orthorhombic Pb4Se3Te (Imm2, #44) by HISS+SOC (remark: doubtful: the gap is so narrow that the bands may be crossed or inverted) → computed band gap E_g 0.14 eV
monoclinic CoFe11B4 (Pm, #6) by DFT (PBEsol) → computed band gap E_g 0.00 eV